Calculated properties

With r2SCAN+rVV10//rev-vdW-DF2, we obtain for the reaction Mo(CH2CCH2)* → Mo* + CH2CCH2* on Mo(111) (remark: this method puts whole depositions too far uphill) a reaction energy for separately adsorbed reactants and products of 0.36 eV. With r2SCAN+rVV10, we obtain for the reaction HfI* + F* + SiI4(g) → HfI2* + SiFI3(g) at a top Hf atom (originally bonded to 5 F and 1 O) on a-HfO₂ surface, F surface density 6.7 nm⁻² (A = 1.19 nm² per surface cell) (remark: not checked against measurements; a state may be metastable; one patch of a glass that a learned potential made; the surface is metastable, as it has a lower form) a ΔE_rxn for the ligand-uptake step of -0.13 eV. With transition-state theory on optB88-vdW//r2SCAN+rVV10, we obtain for pentanenitrile adsorbed on SiOCH, modeled as methylated amorphous SiO₂ with 2.8 Si-CH₃ and 1.4 OH per nm² (slab cell with a surface area of 1.45 nm²) (remark: not checked against measurements; one patch of a glass that a learned potential made; the slab may have a lower form) an activation energy for molecular desorption from the Arrhenius equation at 250 °C of 1.00 eV, a log10(k_des/s⁻¹) for molecular desorption at 150 °C of 5.6, a log10(k_des/s⁻¹) for molecular desorption at 250 °C of 7.9, a log10(k_des/s⁻¹) for molecular desorption at 350 °C of 9.5 and a log10(k_des/s⁻¹) for molecular desorption at 450 °C of 10.6. With r²SCAN, we obtain for a Zn atom (neighbours O at 1.92, 1.94, 2.01 and 2.04 Å; nearest metal Ga at 3.24 Å; 2.35 Å from the defect) at an O vacancy (charge +2; the missing O was bonded to 1 In, 1 Ga and 2 Zn; nearest metals Zn at 2.2 Å, Zn at 2.4 Å, In at 2.4 Å, Ga at 3.0 Å and In at 3.6 Å) in amorphous InGaZnO4 (remark: not checked against measurements; a learned potential made the glass; includes a lasting rearrangement of the glass; without the cell's charged background, about 0.2 eV higher per unit of positive charge; with the core hole its sign may differ) an initial-state Zn 1s core-level shift (CLS) from the mean Zn binding energy in the defect-free film of -0.22 eV and an initial-state chemical shift of the Zn 1s XPS binding energy from the same atom's defect-free value of -0.47 eV. Calculations on the gas-phase reaction BH2(NMe2) → BH + HNMe2 with transition-state theory on CCSD(T)//PBE0-D3(BJ) (remark: not checked against measurements; the saddle lies below the separated products) yield a base-10 logarithm of the high-pressure limiting rate constant (in s⁻¹) at 200 °C of -36.4, a base-10 logarithm of the high-pressure limiting rate constant (in s⁻¹) at 300 °C of -26.9 and a base-10 logarithm of the high-pressure limiting rate constant (in s⁻¹) at 400 °C of -20.2. With r2SCAN+rVV10, we obtain for an F atom (bonded to Si of the surface; 1.4 Å below the adsorbate-free surface's top heavy atom) of reacted XeF2 (split into Xe (with no bond to the surface) and 2 × F (on Si)) on Cl-covered Si(100)-p(2×1) with all dimers doubly occupied (one Cl per dimer Si) (adsorbed at a surface density of 0.85 × 10¹⁴ per cm²) (remark: other products may be lower) an adsorbate–surface F–Si bond length of 1.62 angstrom. Calculations on gaseous GeCl4(CO) with PBE0-D3(BJ) yield a r(Ge-Cl) between the central atom and the ligand of 2.115 angstrom, a r(Ge-C) between the central atom and the ligand of 3.814 angstrom, an intrinsic atomic orbital charge on the central Ge of 1.03 e and a net Bader charge on the Ge center of 1.99 e. With B3LYP-D4/C-PCM, we obtain for the first intermediate in the aqueous cleavage of the Ta-O bond of TaO(OH)2-OTaO(OH)2 (a cluster model of Ta2O5) by acetic acid (3 further explicit waters, etchant at 1 mol/L, a path on which the metal first binds the new group; at this point: with the bond whole and a new group other than water on the metal) a Ta(central)–O(leaving) bond length of 2.007 angstrom. With HSE, we obtain for D019 MoRh₃ (remark: not checked against measurements; this method has a lower state, which isn't used) a ρλ along the a axis at constant λ of 10.6 ×10⁻¹⁶ Ω m², a ρ₀λ product along c (constant mean free path approximation) of 7.74 ×10⁻¹⁶ Ω m² and a directionally averaged resistivity–mean free path product, constant-λ approximation of 9.45 ×10⁻¹⁶ Ω m². Calculations on an O atom (bonded to 3 In and 1 Zn; 3.67 Å from the defect) at interstitial H (charge +1; as a hydroxyl; nearest metals In at 2.7 Å, In at 2.8 Å, In at 2.9 Å, In at 3.0 Å and In at 3.1 Å) in amorphous 4:1:1 indium-gallium-zinc oxide with r²SCAN (remark: such values missed their lab check; a learned potential made the glass; includes a lasting rearrangement of the glass) yield a ¹⁷O quadrupole coupling constant (C_Q) of -1.88 MHz and a quadrupole asymmetry parameter η of 0.20. Calculations on an In atom (bonded to 5 O; 3.11 Å from the defect) at interstitial H (charge -1; as H on metal; nearest metals Ga at 1.6 Å, In at 2.7 Å, Zn at 2.8 Å, In at 3.1 Å and Ga at 3.5 Å) in amorphous 2:2:1 indium-gallium-zinc oxide with LAK on r2SCAN geometries (remark: such values missed their lab check, which had only other elements; a learned potential made the glass; usually not the lowest form at this charge; includes a lasting rearrangement of the glass) yield a C_Q(¹¹⁵In) of 156 MHz. Calculations on the reaction N-H* + Si(nPr)Cl3 → N-Si(nPr)Cl2* + HCl (first ligand exchange) on β-Si3N4(0001) with 6.0 NH2 and 6.0 NH per nm² (1.50 nm² cell) with transition-state theory on HSE06-D3(BJ)//r2SCAN+rVV10 (remark: r2SCAN+rVV10 missed its lab check on barriers) yield a log₁₀ of the rate of crossing the barrier from the gas, per free site, in s⁻¹, at p = 1 Torr and T = 100 °C of -0.6, a log₁₀ of the rate of crossing the barrier from the gas, per free site, in s⁻¹, at p = 1 Torr and T = 200 °C of -0.7, a log₁₀ of the rate of crossing the barrier from the gas, per free site, in s⁻¹, at p = 1 Torr and T = 300 °C of -0.7, a log₁₀ of the rate of crossing the barrier from the gas, per free site, in s⁻¹, at p = 1 Torr and T = 400 °C of -0.7, a log10 k (s⁻¹) for barrier crossing from the adsorbed state, 100 °C of 4.9 and a log10 k (s⁻¹) for barrier crossing from the adsorbed state, 200 °C of 6.4. With DD-PBE0, we obtain for (N₂)_i in amorphous In–Ga–Zn–O (In:Ga:Zn = 1:2:1) (site: beside a void, form at q = 0: N₂ molecule, metal bonds: none on either N, EC − EF = 0 eV, reference: N₂(g)) (remark: a learned potential made the glass; not checked against measurements; without dispersion; one site in one model; includes a lasting rearrangement of the glass) a ΔEf (charge 0) of 1.33 eV. Calculations on a Zn atom (bonded to 4 O; 2.70 Å from the defect) at interstitial H (charge -1; as a hydroxyl; nearest metals Ga at 2.4 Å, Zn at 2.5 Å, Zn at 2.5 Å, In at 2.5 Å and Zn at 2.6 Å) in amorphous In-Ga-Zn oxide (In:Ga:Zn = 2:1:3) with r²SCAN (remark: not checked against measurements; a learned potential made the glass; it may ionize in a larger cell; metals trap two of the electrons, and in HSE06 such forms are almost never as stable as charge +1; includes a lasting rearrangement of the glass; without the cell's charged background, about 0.2 eV higher per unit of positive charge; with the core hole its sign may differ) yield an initial-state Zn 1s core-level shift (CLS) from the mean Zn binding energy in the defect-free film of 0.02 eV and an initial-state chemical shift of the Zn 1s XPS binding energy from the same atom's defect-free value of -0.03 eV. Calculations on a Zn atom (bonded to 4 O; 3.82 Å from the defect) at an O vacancy holding one H (charge -1; as H on metal; the missing O was bonded to 1 Ga and 3 Zn; nearest metals Zn at 1.4 Å, Zn at 1.4 Å, Zn at 1.6 Å, Zn at 3.4 Å and Zn at 3.4 Å) in amorphous 1:3:6 indium-gallium-zinc oxide with LAK on r2SCAN geometries (remark: such values missed their lab check; a learned potential made the glass; metals trap two of the electrons, and in HSE06 such forms are almost never as stable as charge +1) yield a ⁶⁷Zn C_Q of -15.9 MHz. With HSE06 on r2SCAN+rVV10 geometries, we obtain for a free-standing cubic (P-43m) ZrO₂(111) slab with 2 cation layers (clean slab) (remark: not checked against measurements) a relative energy of the parent bulk polymorph, referenced to bulk monoclinic P21/c of 124.0 meV per cation. With optB88-vdW//rev-vdW-DF2, we obtain for the reaction NH2* + O* → NH* + OH* on N/Ti-terminated TiN(100) (remark: not checked against measurements) a reaction energy for separately adsorbed reactants and products of 0.65 eV. Calculations on the gas-phase dissociative electron attachment e⁻ + MoCl5(NHtBu) → MoCl5⁻ + NHtBu with ωB97M-V//ωB97X-D3(BJ) (remark: not checked against measurements; far from the other functionals; the neutral has a lower form) yield an Eth (thermochemical, 0 K) of -3.21 eV. With transition-state theory on optB88-vdW//r2SCAN+rVV10, we obtain for MoO2Cl2 adsorbed on W native oxide, modeled as a-WO₃ with 4.1 OH/nm² (slab cell with a surface area of 1.46 nm²) (remark: not checked against measurements; one patch of a glass that a learned potential made) an activation energy for molecular desorption from the Arrhenius equation at 250 °C of 0.65 eV, a log10(k_des/s⁻¹) for molecular desorption at 150 °C of 9.2, a log10(k_des/s⁻¹) for molecular desorption at 250 °C of 10.7, a log10(k_des/s⁻¹) for molecular desorption at 350 °C of 11.7 and a log10(k_des/s⁻¹) for molecular desorption at 450 °C of 12.4. With LAK on r2SCAN+rVV10 geometries, we obtain for niobium-doped 2H-MoSe₂ (P63/mmc) at a doping level of 5.0×10²⁰ atoms/cm³ (3.12% Mo-site substitution) (ordered uncharged dopants in a bulk layered crystal, r2SCAN+rVV10-optimized lattice of the undoped material, spin-orbit effects ignored) (remark: the same calculation in HSE06 missed its lab check; the sampled k-points may miss some valleys) a hole conductivity effective mass of 1.03 mₑ and a ħω_p of 0.823 eV. With LAK on r2SCAN geometries, we obtain for an O atom (bonded to 2 In and 1 Ga at 1.85 to 2.24 Å) in amorphous oxide of In and Ga in the atomic ratio 1:5 (no defects, quench #2) (remark: such values missed their lab check; a learned potential made the glass) a ¹⁷O quadrupole coupling constant (C_Q) of 4.49 MHz. Calculations on the reaction Ta(NH)I* → Ta(NH)* + I* on N-terminated ε-TaN(10-11) with rev-vdW-DF2 yield a Ta-I bond length in the transition state (breaking bond) of 3.48 angstrom, a magnitude of the imaginary vibrational wavenumber at the saddle point, slab kept rigid of 46 cm⁻¹, a Bader charge on the adsorbate in the transition state (net) of -0.68 e and a zero-point vibrational energy correction to the forward reaction barrier of -0.02 eV. Calculations on the gas-phase dissociation AlMe2(dmae) → AlMe2 + dmae (dmae: 2-dimethylaminoethoxo) with B2GP-PLYP-D3(BJ)//ωB97X-D3(BJ) (remark: not checked against measurements) yield a 0 K bond dissociation energy of 5.98 eV. Calculations on the gas-phase reaction PH2(NiPr2) → PH + HNiPr2 with PBE0-D3(BJ) yield an absolute value of the TS imaginary frequency of 1528 cm⁻¹, a breaking P-H bond length in the transition state of 1.567 angstrom, a breaking P-N bond length in the transition state of 1.898 angstrom and a d(N-H) of the forming bond in the transition state of 1.322 angstrom.